short-circuited IrO2(100)/HfO2(001)/IrO2(100) capacitor with a polar Pca2_1 film and O-terminated electrodes, 8 cation planes thick, rutile IrO2 strained to fit the film, abrupt single-domain model, polarization counted from cubic fluorite by PBEsol on r2SCAN+rVV10 geometries (remark: the same calculation in HSE06 missed its lab check; the electrode is strained by up to 5.1%; the film became distorted at an interface) => Schottky barrier for electrons Φ_Bn (P away from the contact) 3.44 eV, electron barrier Φ_e at the interface with positive bound polarization charge 1.65 eV, Φ_p (P pointing away from the interface) 0.91 eV, p-type Schottky barrier with polarisation pointing towards the interface 2.70 eV
P42/nmc-phase ZrO2(100) slab between two Si-terminated CoSi2(001) contacts held at the same potential, 8 cation planes thick, clamped to the polar phase's lattice, pseudocubic indices, fourfold axis in the plane along the polar phase's long axis, fluorite-type CoSi2 strained to fit the film, abrupt single-domain model by PBEsol on r2SCAN+rVV10 geometries (remark: the same calculation in HSE06 missed its lab check; the film's middle turned polar) => Schottky barrier for electrons, averaged over the two electrodes 1.27 eV, valence band offset to the electrode Fermi level, averaged over both interfaces 2.54 eV
shorted metal-ferroelectric-metal structure of Pca2_1 Hf0.5Zr0.5O2(111) with Ru(0001) as top and bottom electrodes, 6 cation planes thick, ordered alloy, hcp Ru strained to fit the film, abrupt single-domain model, polarization counted from cubic fluorite, with 1/2 O removed and 1/2 N added for each outermost cation at its top interface, polarized away from the top interface by r2SCAN+rVV10 (remark: the same calculation in HSE06 missed its lab check) => Schottky barrier for electrons Φ_Bn (P away from the contact) 1.66 eV, electron barrier Φ_e at the interface with positive bound polarization charge 2.04 eV, Φ_p (P pointing away from the interface) 2.92 eV, p-type Schottky barrier with polarisation pointing towards the interface 2.54 eV
short-circuited ZrB2(0001)/Hf0.5Zr0.5O2(001)/ZrB2(0001) capacitor with a polar Pca2_1 film and Zr-terminated electrodes, 8-cation-layer film, cation-ordered, ZrB2 electrodes (AlB2 structure) strained to the film's lattice, monodomain, sharp interfaces, polarization referenced to the cubic fluorite phase by TASK on r2SCAN+rVV10 geometries (remark: the same calculation in HSE06 missed its lab check; the film became distorted at an interface) => Schottky barrier for electrons Φ_Bn (P away from the contact) 1.08 eV, electron barrier Φ_e at the interface with positive bound polarization charge 0.58 eV, Φ_p (P pointing away from the interface) 4.24 eV, p-type Schottky barrier with polarisation pointing towards the interface 4.75 eV
TaN(110)/Pca2_1-Hf0.5Zr0.5O2(001)/TaN(110) heterostructure under short-circuit boundary conditions, thickness: 8 cation planes, alloy: ordered, electrodes: TaN (B1) strained to the film, model: abrupt single-domain, P reference: cubic fluorite by LDA on r2SCAN+rVV10 geometries (remark: the same calculation in HSE06 missed its lab check) => Schottky barrier for electrons Φ_Bn (P away from the contact) 1.42 eV, electron barrier Φ_e at the interface with positive bound polarization charge 0.81 eV, Φ_p (P pointing away from the interface) 2.55 eV, p-type Schottky barrier with polarisation pointing towards the interface 3.16 eV
a shorted capacitor of wurtzite Al0.67Sc0.33N (0001) between Zr-ended ZrB2(0001) electrodes, 8 cation planes thick, ordered alloy with zigzag chains of the rarer cation, AlB2-type ZrB2 strained to fit the film, abrupt single-domain model by PBEsol on r2SCAN+rVV10 geometries (remark: the same calculation in HSE06 missed its lab check; carriers spilled into the film in r2SCAN+rVV10, so barriers and fields reflect a pinned band edge, not the interface) => Schottky barrier for electrons Φ_Bn (P away from the contact) -0.37 eV, electron barrier Φ_e at the interface with positive bound polarization charge 0.96 eV, Φ_p (P pointing away from the interface) 3.31 eV, p-type Schottky barrier with polarisation pointing towards the interface 1.98 eV
short-circuited SrIrO3/PbTiO3/SrIrO3 (001) capacitor with a tetragonal P4mm film and SrO-terminated electrodes, thickness 17 cation planes, terminated by TiO2, SrIrO3 in the cubic perovskite structure strained to match the ferroelectric, abrupt junctions, single-domain state by spin-polarized r2SCAN+rVV10 on geometries relaxed without spin (remark: the same calculation in HSE06 missed its lab check; carriers spilled into the film in r2SCAN+rVV10, so barriers and fields reflect a pinned band edge, not the interface) => Schottky barrier for electrons Φ_Bn (P away from the contact) 1.44 eV, electron barrier Φ_e at the interface with positive bound polarization charge -0.10 eV, Φ_p (P pointing away from the interface) 0.51 eV, p-type Schottky barrier with polarisation pointing towards the interface 2.05 eV
a shorted capacitor of wurtzite AlN (0001) between Ti-ended TiN(111) electrodes, 6 cation planes thick, rock-salt TiN strained to fit the film, abrupt single-domain model by RPBE on r2SCAN+rVV10 geometries (remark: the same calculation in HSE06 missed its lab check; the film is so thin that its interfaces distort its middle; sensitive to spin) => Schottky barrier for electrons Φ_Bn (P away from the contact) 1.87 eV, electron barrier Φ_e at the interface with positive bound polarization charge 2.13 eV, Φ_p (P pointing away from the interface) 2.48 eV, p-type Schottky barrier with polarisation pointing towards the interface 2.22 eV
short-circuited SrRuO3/BaTiO3/SrRuO3 (001) capacitor with a tetragonal P4mm film and SrO-terminated electrodes, 17 cation planes thick, ending in TiO2, cubic perovskite SrRuO3 strained to fit the film, abrupt single-domain model, with Zr in place of all the outermost cations at its top interface, polarized toward the top interface by spin-polarized r2SCAN+rVV10 on geometries relaxed without spin (remark: the same calculation in HSE06 missed its lab check) => Schottky barrier for electrons Φ_Bn (P away from the contact) 1.21 eV, electron barrier Φ_e at the interface with positive bound polarization charge 0.62 eV, Φ_p (P pointing away from the interface) 1.01 eV, p-type Schottky barrier with polarisation pointing towards the interface 1.60 eV
hexagonal wurtzite Zn0.67Mg0.33O(0001) slab between the N-terminated (111) surfaces of two NbN electrodes shorted together, 8 cation layers thick, ordered alloy with minority cations in zigzag chains, rock-salt NbN strained to match the film, abrupt interfaces, single domain by r2SCAN+rVV10 (remark: the same calculation in HSE06 missed its lab check; an electrode reconstructed; a band edge is near the Fermi level in r2SCAN+rVV10, so carriers may spill into the film) => Schottky barrier for electrons Φ_Bn (P away from the contact) 0.06 eV, electron barrier Φ_e at the interface with positive bound polarization charge 0.27 eV, Φ_p (P pointing away from the interface) 2.09 eV, p-type Schottky barrier with polarisation pointing towards the interface 1.88 eV
a shorted capacitor of polar (Pca21) Hf0.5Zr0.5O2 (001) between Mo(110) electrodes, 8 cation planes thick, ordered alloy, bcc Mo strained to fit the film, abrupt single-domain model, polarization counted from cubic fluorite, with La in place of all the outermost cations and 1/2 O removed for each outermost cation at its top interface, polarized toward the top interface by LDA on r2SCAN+rVV10 geometries (remark: the same calculation in HSE06 missed its lab check) => Schottky barrier for electrons Φ_Bn (P away from the contact) 1.29 eV, electron barrier Φ_e at the interface with positive bound polarization charge 1.22 eV, Φ_p (P pointing away from the interface) 2.68 eV, p-type Schottky barrier with polarisation pointing towards the interface 2.75 eV
shorted MFM capacitor with a Pca21 HfO2(001) ferroelectric layer and LaNiO3(001) electrodes (NiO2 termination), 8 cation planes thick, cubic perovskite LaNiO3 strained to fit the film, abrupt single-domain model, polarization counted from cubic fluorite by spin-polarized r2SCAN+rVV10 on geometries relaxed without spin (remark: the same calculation in HSE06 missed its lab check; the electrode is strained by up to 6.6%; an electrode reconstructed; a band edge is near the Fermi level in r2SCAN+rVV10, so carriers may spill into the film) => Schottky barrier for electrons Φ_Bn (P away from the contact) 4.92 eV, electron barrier Φ_e at the interface with positive bound polarization charge 4.61 eV, Φ_p (P pointing away from the interface) 0.03 eV, p-type Schottky barrier with polarisation pointing towards the interface 0.34 eV